DFT results

inward migration of atomic fluorine at the (100) surface of copper, the most weakly bound atom of an adsorbed layer of 10.2 F atoms/nm² (6 per cell), with the others left on the surface, from its most stable site on the surface to that 2.15 to 4.3 Å deep by rev-vdW-DF2 (remark: not checked against measurements; a lower route may have been missed; rough, as the saddle is mainly a motion of other atoms; the saddle leads to a state with another adatom moved) → zero-point energy (ZPE) contribution to the activation barrier 0 eV, pre-exponential factor at 300 °C 1.7e+12 s⁻¹
inward transport of atomic fluorine at the ScSi (010) facet terminated by scandium, c < a < b setting, F overlayer of 10.3 nm⁻² (6/cell), least-bound adatom moving from its lowest-energy surface site to its lowest-energy site at depth ≤ 2.15 Å, the rest remaining on the surface by rev-vdW-DF2 (remark: not checked against measurements; rough, as the saddle is mainly a motion of other atoms; the saddle leads to a state with another adatom moved) → zero-point energy (ZPE) contribution to the activation barrier -0.01 eV, pre-exponential factor at 300 °C 5e+12 s⁻¹